First-principles data

A 2D form of SnSeTe was studied in DFT-PBEsol, where its mean nearest-neighbour distance equals 2.693 Å, its vertical distance between the top and bottom atoms equals 5.505 Å, its a-axis length equals 3.902 Å, its b-axis length equals 6.047 Å and its Sn-site bond length averaged over the 6 nearest neighbours equals 2.883 Å.

CoAuGe2 (space group Pmn21) (-4.5% uniaxial strain along [100]) was studied in DFT-PBE, where its V/N equals 16.0 Å^3/atom.

Within DFT-PBEsol, Mo2K3O7I (space group P6_3/mmc) is found to have a density of 3.602 g/cm³, a mean nearest-neighbour distance of 2.138 Å, an a-axis length of 6.096 Å, a lattice constant c of 15.70 Å and an I-site bond length averaged over the 26 nearest neighbours of 3.810 Å.

Within MACE-MPA-0 (machine-learned potential), In6PAs2Sb3 (space group Cm) ((100) plane strained biaxially by +0.5%) is found to have an energy relative to the unstrained structure of 0.307 meV per atom and a mean biaxial stress (tension positive) of 0.366 GPa.